Relaxed structures from a DFT study of a Ga vacancy near the interface of pseudomorphic Al0.25Ga0.75N on GaN(0001)

They can include metastable forms and reference structures, such as a clean host or a free molecule. Learned potentials proposed many of the starting structures, and made any amorphous part.

A periodic cell (Al40Ga279N320, charge +3), relaxed in HSE06:
639
Lattice="12.7344 11.0283 0 -12.7344 11.0283 0 0 0 25.7721" pbc="T T T"
N 0.001 1.84 0.712
N -4.778 4.594 0.712
N -1.589 4.594 0.712
N 1.592 4.593 0.712
N 4.78 4.593 0.714
N -6.368 7.353 0.67
N -3.184 7.355 0.714
N 0 7.352 0.669
N 3.185 7.354 0.712
N 6.368 7.351 0.668
N -11.141 10.108 0.714
N -7.961 10.11 0.715
N -4.774 10.111 0.716
N -1.594 10.109 0.715
N 1.593 10.108 0.715
N 4.774 10.108 0.712
N 7.961 10.108 0.712
N 11.14 10.108 0.713
N -9.549 12.867 0.669
N -6.366 12.871 0.715
N -3.185 12.868 0.671
N -0.001 12.869 0.715
N 3.182 12.867 0.67
N 6.367 12.869 0.712
N 9.551 12.866 0.667
N -4.778 15.622 0.716
N -1.592 15.622 0.715
N 1.588 15.622 0.715
N 4.776 15.622 0.714
N -3.185 18.382 0.713
N -0.001 18.38 0.67
N 3.183 18.383 0.715
Ga -3.184 3.671 1.334
Ga -0.001 3.676 1.347
Ga 3.184 3.671 1.338
Ga -4.781 6.435 1.336
Ga -1.588 6.436 1.336
Ga 1.587 6.436 1.335
Ga 4.78 6.436 1.337
Ga -6.368 9.184 1.337
Ga 0 9.185 1.337
Ga 3.183 9.191 1.348
Ga 6.367 9.186 1.334
Ga 9.55 9.191 1.349
Ga -11.138 11.95 1.335
Ga -7.963 11.951 1.339
Ga -4.771 11.951 1.341
Ga -1.597 11.951 1.339
Ga 1.596 11.951 1.338
Ga 4.77 11.951 1.336
Ga 7.963 11.951 1.335
Ga 11.137 11.951 1.335
Ga -3.184 14.699 1.342
Ga 3.182 14.699 1.338
Ga 6.366 14.705 1.349
Ga -4.78 17.465 1.339
Ga -1.587 17.465 1.338
Ga 1.586 17.464 1.339
Ga 4.779 17.464 1.338
Ga -0.001 20.213 1.337
Ga -9.552 9.19 1.35
Ga -3.184 9.19 1.351
Ga -6.367 14.705 1.355
Ga 0 14.704 1.352
N -3.187 3.675 3.291
N -0.003 3.677 3.3
N 3.182 3.675 3.298
N -4.781 6.435 3.293
N -1.593 6.435 3.293
N 1.586 6.436 3.292
N 4.774 6.434 3.297
N -9.554 9.19 3.303
N -6.37 9.188 3.296
N -3.187 9.192 3.304
N -0.004 9.19 3.295
N 3.18 9.193 3.3
N 6.364 9.19 3.291
N 9.548 9.191 3.3
N -11.143 11.948 3.293
N -7.961 11.95 3.3
N 7.957 11.95 3.291
N 11.138 11.949 3.292
N -4.777 11.95 3.302
N -1.597 11.951 3.298
N 1.588 11.951 3.296
N 4.769 11.951 3.292
N -6.37 14.705 3.312
N -3.188 14.704 3.302
N -0.005 14.705 3.305
N 3.178 14.704 3.295
N 6.363 14.705 3.3
N -4.78 17.462 3.299
N -1.593 17.463 3.295
N 1.585 17.462 3.297
N 4.773 17.463 3.295
N -0.003 20.216 3.295
Ga -0.005 1.837 3.924
Ga -4.779 4.595 3.925
Ga -1.598 4.596 3.924
Ga 1.586 4.598 3.923
Ga 4.771 4.598 3.931
Ga -6.371 7.35 3.93
Ga -3.188 7.351 3.926
Ga -0.005 7.354 3.928
Ga 3.178 7.355 3.923
Ga 6.364 7.358 3.927
Ga -11.148 10.109 3.927
Ga -7.962 10.107 3.926
Ga -4.779 10.108 3.928
Ga -1.594 10.112 3.929
Ga 1.587 10.113 3.927
Ga 4.773 10.114 3.925
Ga 7.955 10.113 3.925
Ga 11.14 10.111 3.926
Ga -9.556 12.866 3.928
Ga -6.37 12.866 3.935
Ga -3.185 12.867 3.934
Ga -0.004 12.868 3.933
Ga 3.18 12.869 3.931
Ga 6.364 12.867 3.926
Ga 9.547 12.867 3.928
Ga -4.777 15.626 3.934
Ga -1.594 15.627 3.931
Ga 1.588 15.624 3.932
Ga 4.77 15.624 3.928
Ga -3.184 18.383 3.928
Ga -0.004 18.381 3.934
Ga 3.179 18.378 3.928
N -0.006 1.839 5.884
N -4.782 4.596 5.884
N -1.599 4.596 5.883
N 1.583 4.598 5.884
N 4.77 4.597 5.902
N -6.374 7.351 5.888
N -3.19 7.352 5.886
N -0.007 7.355 5.887
N 3.174 7.358 5.883
N 6.361 7.359 5.885
N -11.15 10.108 5.887
N -7.965 10.107 5.888
N -4.781 10.109 5.891
N -1.598 10.114 5.891
N 1.583 10.114 5.886
N 4.769 10.114 5.883
N 7.954 10.113 5.883
N 11.138 10.111 5.885
N -9.558 12.865 5.889
N -6.372 12.868 5.908
N -3.188 12.868 5.896
N -0.01 12.871 5.896
N 3.176 12.87 5.889
N 6.361 12.868 5.884
N 9.545 12.868 5.885
N -4.782 15.626 5.905
N -1.599 15.626 5.893
N 1.581 15.624 5.893
N 4.767 15.624 5.887
N -3.185 18.384 5.888
N -0.009 18.379 5.893
N 3.175 18.378 5.888
Ga -3.192 3.677 6.514
Ga -0.011 3.676 6.512
Ga 3.167 3.675 6.504
Ga -4.782 6.431 6.515
Ga -1.599 6.433 6.513
Ga 1.583 6.438 6.511
Ga 4.767 6.448 6.504
Ga -9.561 9.186 6.515
Ga -6.374 9.186 6.515
Ga -3.187 9.187 6.516
Ga -0.006 9.193 6.516
Ga 3.177 9.199 6.512
Ga 6.362 9.202 6.513
Ga 9.545 9.197 6.516
Ga -11.155 11.944 6.513
Ga -7.972 11.94 6.508
Ga -4.772 11.942 6.515
Ga -1.596 11.949 6.525
Ga 11.135 11.949 6.514
Ga 1.585 11.952 6.518
Ga 4.769 11.953 6.516
Ga 7.952 11.951 6.516
Ga -6.373 14.708 6.521
Ga -3.182 14.705 6.517
Ga -0.009 14.709 6.529
Ga 3.175 14.707 6.52
Ga 6.36 14.705 6.516
Ga -4.779 17.477 6.508
Ga -1.598 17.462 6.527
Ga 1.584 17.461 6.521
Ga 4.768 17.459 6.517
Ga -0.009 20.218 6.518
N -3.193 3.677 8.473
N -0.011 3.676 8.476
N 3.162 3.674 8.474
N -4.783 6.432 8.475
N -1.599 6.433 8.474
N 1.583 6.437 8.474
N 4.762 6.452 8.47
N -9.562 9.186 8.48
N -6.375 9.188 8.479
N -3.188 9.187 8.481
N -0.009 9.195 8.477
N 3.174 9.202 8.476
N 6.359 9.202 8.471
N 9.543 9.198 8.476
N -11.152 11.945 8.476
N -7.974 11.939 8.48
N -4.771 11.941 8.491
N 11.135 11.95 8.474
N -1.606 11.953 8.494
N 1.579 11.955 8.479
N 4.765 11.955 8.475
N 7.95 11.952 8.474
N -6.376 14.709 8.538
N -3.188 14.704 8.488
N -0.021 14.711 8.5
N 3.168 14.709 8.481
N 6.356 14.707 8.477
N -4.782 17.482 8.47
N -1.604 17.455 8.493
N 1.579 17.46 8.483
N 4.765 17.461 8.477
N -0.011 20.217 8.479
Ga 4.724 4.627 9.048
Ga -0.012 1.836 9.103
Ga -4.785 4.593 9.106
Ga -1.607 4.595 9.102
Ga 1.568 4.603 9.098
Ga -6.376 7.342 9.103
Ga -3.191 7.343 9.104
Ga -0.013 7.356 9.1
Ga 3.164 7.37 9.098
Ga 6.36 7.373 9.101
Ga -11.156 10.105 9.105
Ga -7.971 10.092 9.102
Ga -4.78 10.091 9.103
Ga -1.598 10.109 9.107
Ga 1.58 10.119 9.104
Ga 4.769 10.121 9.105
Ga 7.951 10.118 9.109
Ga 11.135 10.115 9.108
Ga -6.375 12.825 9.057
Ga -9.569 12.861 9.095
Ga -3.186 12.874 9.123
Ga -0.007 12.87 9.116
Ga 3.175 12.871 9.106
Ga 6.359 12.869 9.107
Ga 9.542 12.868 9.103
Ga -1.606 15.627 9.139
Ga 1.581 15.626 9.117
Ga 4.764 15.622 9.108
Ga -4.745 15.665 9.066
Ga -3.187 18.397 9.117
Ga -0.011 18.381 9.112
Ga 3.172 18.372 9.108
N 6.348 7.368 11.048
N -0.003 1.837 11.066
N -4.783 4.595 11.067
N -1.603 4.596 11.065
N 1.584 4.602 11.067
N 4.742 4.615 11.074
N -6.377 7.345 11.063
N -3.191 7.343 11.066
N -0.011 7.356 11.061
N 3.167 7.361 11.064
N -11.153 10.109 11.068
N -7.964 10.105 11.071
N -4.786 10.101 11.072
N -1.602 10.115 11.073
N 1.575 10.12 11.067
N 4.766 10.123 11.065
N 7.949 10.116 11.069
N 11.14 10.116 11.067
N -9.557 12.867 11.065
N -6.373 12.852 11.089
N -3.204 12.889 11.114
N -0.016 12.87 11.081
N 3.169 12.872 11.064
N 6.359 12.868 11.067
N 9.545 12.869 11.061
N -1.654 15.612 11.136
N 1.564 15.623 11.082
N 4.757 15.623 11.07
N -4.784 15.66 11.077
N -3.191 18.387 11.065
N -0.017 18.376 11.073
N 3.17 18.371 11.07
Ga -6.378 14.721 11.252
Ga -3.195 3.673 11.7
Ga -0.017 3.674 11.68
Ga 3.153 3.669 11.676
Ga -4.785 6.426 11.701
Ga -1.597 6.429 11.699
Ga 1.577 6.444 11.692
Ga 4.769 6.478 11.673
Ga -9.568 9.178 11.683
Ga -6.377 9.17 11.695
Ga -3.182 9.174 11.684
Ga -0.005 9.19 11.698
Ga 3.173 9.212 11.679
Ga 6.357 9.207 11.706
Ga 9.544 9.201 11.698
Ga -11.158 11.941 11.699
Ga -7.987 11.932 11.68
Ga -4.767 11.921 11.69
Ga -1.593 11.946 11.704
Ga 1.586 11.957 11.704
Ga 4.764 11.961 11.701
Ga 7.953 11.955 11.702
Ga 11.131 11.952 11.7
Ga -3.259 14.718 11.747
Ga -0.027 14.706 11.71
Ga 3.166 14.705 11.705
Ga 6.355 14.705 11.691
Ga -1.613 17.476 11.717
Ga 1.573 17.461 11.708
Ga 4.765 17.455 11.703
Ga -0.014 20.217 11.702
Ga -4.794 17.517 11.773
N -0.005 3.672 13.633
N 4.796 6.491 13.648
N -9.568 9.178 13.636
N -3.167 9.164 13.638
N 3.171 9.221 13.634
N 9.566 9.228 13.647
N 6.356 14.709 13.642
N -4.82 17.617 13.641
N -3.189 3.643 13.664
N 3.191 3.638 13.653
N -4.808 6.446 13.666
N -1.557 6.441 13.663
N 1.565 6.453 13.663
N -6.376 9.139 13.666
N 0.003 9.152 13.664
N 6.336 9.198 13.671
N -4.729 11.907 13.667
N -11.103 11.969 13.665
N -7.99 11.959 13.655
N -1.622 11.956 13.671
N 1.607 11.977 13.671
N 4.731 11.989 13.664
N 7.985 11.977 13.666
N 11.119 11.98 13.664
N -0.063 14.706 13.666
N 3.157 14.677 13.668
N -1.582 17.484 13.686
N 1.542 17.477 13.673
N 4.792 17.474 13.667
N -0.002 20.189 13.667
N -3.363 14.67 13.885
Al 6.405 7.382 14.239
Ga -3.232 18.394 14.245
Ga -0.002 1.839 14.282
Ga -4.785 4.587 14.283
Ga -1.603 4.588 14.282
Ga 1.532 4.607 14.282
Al -6.375 7.324 14.271
Ga -3.179 7.322 14.285
Al -0.007 7.35 14.268
Ga 3.145 7.421 14.279
Ga -7.988 10.035 14.288
Ga -4.755 10.003 14.294
Ga -11.15 10.106 14.284
Ga -1.581 10.08 14.289
Ga 1.581 10.126 14.285
Ga 4.763 10.143 14.276
Ga 7.958 10.119 14.268
Ga 11.145 10.127 14.278
Al -3.169 12.74 14.329
Al -9.559 12.858 14.28
Ga -0.001 12.869 14.301
Al 3.174 12.878 14.271
Ga 6.362 12.875 14.28
Al 9.549 12.87 14.266
Ga 1.571 15.625 14.288
Ga 4.764 15.617 14.284
Al -0.01 18.391 14.275
Ga 3.169 18.363 14.286
Ga 4.478 4.804 14.362
Ga -6.351 12.491 14.385
Ga -1.587 15.679 14.35
N -4.593 14.916 14.502
N -4.655 15.107 15.748
N 0.014 1.879 16.237
N -4.802 4.572 16.239
N -1.552 4.572 16.237
N 1.581 4.574 16.232
N 4.836 4.577 16.194
N -6.366 7.34 16.165
N 0.011 7.338 16.162
N -3.178 7.37 16.239
N 3.196 7.384 16.234
N 6.356 7.372 16.156
N -11.103 10.092 16.239
N -7.989 10.071 16.236
N -4.74 10.06 16.242
N -1.608 10.057 16.241
N 1.623 10.087 16.241
N 4.731 10.108 16.237
N 7.995 10.096 16.238
N 11.138 10.114 16.238
N -6.371 12.827 16.23
N -3.143 12.775 16.194
N -9.539 12.86 16.164
N 3.181 12.87 16.167
N 6.368 12.902 16.239
N 9.558 12.869 16.163
N 1.572 15.606 16.243
N 4.808 15.602 16.24
N -3.146 18.446 16.233
N 0.004 18.386 16.171
N 3.184 18.409 16.24
N 0.007 12.894 16.254
N -1.514 15.618 16.276
Al -6.394 14.625 16.744
Ga -3.181 3.668 16.848
Al 0.003 3.674 16.846
Al 3.183 9.198 16.849
Al 9.584 9.249 16.838
Ga 6.348 9.254 16.846
Ga 7.97 11.966 16.845
Ga 11.144 11.969 16.849
Ga -3.022 14.596 16.844
Al 6.371 14.704 16.843
Ga 3.166 3.64 16.864
Ga -4.78 6.424 16.851
Ga -1.578 6.426 16.851
Ga 1.589 6.436 16.853
Ga 4.792 6.471 16.869
Al -9.557 9.173 16.85
Ga -6.368 9.151 16.86
Al -3.168 9.158 16.854
Ga 0.016 9.16 16.855
Ga -11.144 11.943 16.852
Ga -8.006 11.902 16.879
Ga -4.728 11.887 16.893
Ga -1.543 11.889 16.878
Ga 1.615 11.946 16.857
Ga 4.767 11.97 16.851
Al 0.046 14.694 16.865
Ga 3.194 14.697 16.853
Ga -1.56 17.486 16.874
Ga 1.589 17.464 16.854
Ga 4.782 17.455 16.851
Ga -4.766 17.828 16.917
Ga 0.01 20.217 16.853
N -6.326 14.709 18.621
N 0.015 3.676 18.732
N -9.544 9.19 18.736
N -3.176 9.183 18.739
N 3.191 9.184 18.734
N 9.558 9.193 18.728
N 0.01 14.697 18.746
N 6.372 14.704 18.734
N -3.175 3.639 18.801
N 3.207 3.637 18.794
N -4.803 6.449 18.803
N -1.551 6.448 18.802
N 1.57 6.447 18.8
N 4.818 6.447 18.797
N -6.363 9.148 18.806
N 0.009 9.145 18.806
N 6.373 9.153 18.795
N -11.1 11.967 18.801
N -7.982 11.964 18.807
N -4.734 11.953 18.813
N -1.609 11.953 18.817
N 1.633 11.96 18.808
N 4.748 11.966 18.804
N 7.998 11.967 18.8
N 11.119 11.971 18.802
N -3.177 14.66 18.761
N 3.188 14.665 18.806
N -4.799 17.483 18.775
N -1.551 17.482 18.814
N 1.564 17.478 18.806
N 4.811 17.478 18.804
N 0.007 20.183 18.805
Ga 0.007 1.847 19.417
Ga -4.777 4.587 19.414
Ga -1.578 4.588 19.415
Ga 1.592 4.591 19.418
Ga 4.807 4.586 19.392
Al -6.363 7.342 19.416
Ga -3.178 7.348 19.418
Al 0.005 7.346 19.416
Ga 3.182 7.362 19.42
Al 6.357 7.365 19.423
Ga -11.128 10.105 19.419
Ga -7.96 10.092 19.427
Ga -4.762 10.081 19.43
Ga -1.589 10.088 19.428
Ga 1.605 10.101 19.42
Ga 4.769 10.112 19.418
Ga 7.973 10.115 19.414
Ga 11.148 10.114 19.417
Al -9.547 12.861 19.419
Ga -6.354 12.872 19.399
Al -3.168 12.85 19.416
Ga 0.016 12.866 19.428
Al 3.191 12.866 19.417
Ga 6.373 12.876 19.414
Al 9.557 12.869 19.411
Ga -4.765 15.611 19.385
Ga -1.564 15.621 19.418
Ga 1.598 15.62 19.424
Ga 4.789 15.616 19.416
Ga -3.148 18.407 19.433
Al 0.016 18.385 19.421
Ga 3.191 18.384 19.418
N 4.827 4.571 21.34
N 0.008 7.348 21.299
N -6.363 7.351 21.3
N 6.376 7.35 21.293
N -9.543 12.866 21.297
N -6.359 12.912 21.345
N -3.177 12.868 21.293
N 3.188 12.865 21.301
N 9.556 12.865 21.296
N -4.801 15.605 21.329
N 0.005 18.381 21.302
N 0.008 1.875 21.367
N -4.803 4.575 21.367
N -1.551 4.574 21.366
N 1.572 4.574 21.365
N -3.178 7.386 21.369
N 3.193 7.385 21.366
N -11.104 10.091 21.369
N -7.985 10.091 21.371
N -4.738 10.089 21.373
N -1.619 10.086 21.375
N 1.63 10.087 21.37
N 4.749 10.088 21.367
N 7.996 10.089 21.364
N 11.115 10.09 21.366
N 0.006 12.9 21.375
N 6.372 12.902 21.366
N -1.558 15.602 21.362
N 1.563 15.605 21.372
N 4.811 15.604 21.369
N -3.181 18.417 21.368
N 3.188 18.418 21.369
Ga -3.179 3.666 21.976
Al 0.006 3.675 21.977
Ga 3.195 3.666 21.973
Ga -4.779 6.434 21.979
Ga -1.579 6.434 21.978
Ga 1.589 6.435 21.98
Ga 4.789 6.433 21.974
Al -9.547 9.189 21.981
Ga -6.363 9.176 21.984
Al -3.178 9.184 21.984
Ga 0.007 9.177 21.982
Al 3.189 9.189 21.98
Ga 6.373 9.185 21.979
Al 9.555 9.196 21.98
Ga -1.592 11.948 21.982
Ga 1.607 11.948 21.982
Ga -11.13 11.951 21.98
Ga -7.959 11.953 21.975
Ga -4.762 11.951 21.975
Ga 4.773 11.953 21.978
Ga 7.971 11.954 21.976
Ga 11.139 11.954 21.977
Al -6.357 14.705 21.971
Ga -3.178 14.694 21.976
Al 0.007 14.702 21.981
Ga 3.189 14.694 21.98
Al 6.372 14.704 21.977
Ga -4.778 17.464 21.976
Ga -1.575 17.465 21.982
Ga 1.591 17.466 21.982
Ga 4.787 17.463 21.979
Ga 0.005 20.211 21.98
N -3.18 3.636 23.928
N 3.192 3.638 23.923
N 0.006 3.676 23.866
N 4.814 6.449 23.922
N -4.807 6.452 23.93
N -1.555 6.452 23.93
N 1.562 6.452 23.929
N 0.003 9.15 23.932
N 6.37 9.148 23.927
N -9.547 9.191 23.869
N -6.365 9.151 23.933
N -3.182 9.19 23.871
N 3.187 9.188 23.867
N 9.553 9.189 23.866
N -11.103 11.968 23.93
N -7.986 11.97 23.925
N -4.74 11.969 23.925
N -1.626 11.967 23.931
N 1.628 11.965 23.932
N 4.743 11.966 23.929
N 7.996 11.966 23.927
N 11.112 11.967 23.928
N -6.36 14.705 23.858
N -3.184 14.666 23.924
N 0 14.705 23.869
N 3.185 14.664 23.931
N 6.369 14.704 23.867
N -4.807 17.477 23.923
N -1.556 17.48 23.929
N 1.56 17.481 23.932
N 4.812 17.481 23.931
N 0.003 20.179 23.93
Ga 0.003 1.843 24.534
Ga -4.778 4.591 24.534
Ga -1.585 4.591 24.534
Ga 1.592 4.591 24.534
Ga 4.786 4.591 24.536
Al -6.365 7.35 24.546
Ga -3.182 7.355 24.536
Al 0.002 7.351 24.544
Ga 3.187 7.356 24.534
Al 6.37 7.351 24.542
Ga -11.135 10.107 24.537
Ga -7.961 10.107 24.537
Ga -4.769 10.106 24.537
Ga -1.594 10.105 24.538
Ga 1.599 10.105 24.537
Ga 4.773 10.107 24.535
Ga 7.966 10.108 24.535
Ga 11.141 10.108 24.535
Al -9.546 12.867 24.543
Ga -6.363 12.873 24.536
Al -3.182 12.866 24.545
Ga 0.002 12.871 24.537
Al 3.186 12.866 24.545
Ga 6.369 12.872 24.534
Al 9.553 12.866 24.542
Ga -4.777 15.62 24.539
Ga -1.585 15.62 24.538
Ga 1.59 15.621 24.537
Ga 4.782 15.62 24.536
Ga -3.181 18.386 24.536
Al 0.003 18.381 24.545
Ga 3.186 18.385 24.537
